Calculated properties

CuErO2 (space group P63/mmc); HSE06 hybrid DFT (remark: 4f moments left out); magnetic moment per atom 0.00 μB per atom
Rb3NbTeS3 (space group F-43m); r2SCAN+rVV10; magnetic moment per atom 0.00 μB per atom
Ba2Cl2H4Sr (space group I4/mmm); r2SCAN meta-GGA; magnetic moment per atom 0.00 μB per atom
I14Mn7Pt2 (space group P-3); r2SCAN+U+rVV10 (remark: the magnetic order is undecided); magnetic moment per atom 0.22 μB per atom
PbO2 (space group P-3m1); r2SCAN meta-GGA; magnetic moment per atom 0.00 μB per atom
Lu3NbO7 (space group P1); r2SCAN meta-GGA; magnetic moment per atom 0.00 μB per atom
Ag3PSe4 (space group Pmn21); r2SCAN meta-GGA; magnetic moment per atom 0.00 μB per atom
In3Te2Se2 (space group C2/m); r2SCAN+rVV10; magnetic moment per atom 0.00 μB per atom
N2Zn3 (space group P63mc); r2SCAN meta-GGA; magnetic moment per atom 0.00 μB per atom
NOZr4 (space group I41md); r2SCAN meta-GGA; magnetic moment per atom 0.00 μB per atom
ScSi2Sm2 (space group P4/mbm); r2SCAN meta-GGA (remark: 4f moments left out); magnetic moment per atom 0.11 μB per atom
AsS2Tl (space group R-3); HSE06 hybrid DFT; magnetic moment per atom 0.00 μB per atom
SnSbF5 (space group Cc); r2SCAN meta-GGA; magnetic moment per atom 0.00 μB per atom
Al5Ga2In5S17Te (space group P1); HSE06 hybrid DFT; magnetic moment per atom 0.00 μB per atom
S2Ta7 (space group I4/mmm); r2SCAN+rVV10; magnetic moment per atom 0.00 μB per atom
AgAl8Bi23O48 (space group Pm); r2SCANh; magnetic moment per atom 0.00 μB per atom
Cd2SiO4 (space group Fd-3m); r2SCAN+rVV10; magnetic moment per atom 0.00 μB per atom
C3Hf2In3O2Sc7Sr2 (space group P4mm); r2SCAN meta-GGA; magnetic moment per atom 0.00 μB per atom
half-Heusler RuSbTa; HSE06 hybrid DFT; magnetic moment per atom 0.00 μB per atom
Cs2CuKO28Ta8Y4 (space group C2); HSE06 hybrid DFT; magnetic moment per atom 0.00 μB per atom
Ba2NbO4 (space group I4/mmm); r2SCAN+rVV10; magnetic moment per atom 0.00 μB per atom
AlInLa2O10Ta2 (space group C2/c); r2SCAN meta-GGA; magnetic moment per atom 0.00 μB per atom
B3NaTa (space group R-3m); r2SCAN meta-GGA; magnetic moment per atom 0.00 μB per atom
O3SbY (space group R-3); r2SCAN+rVV10; magnetic moment per atom 0.00 μB per atom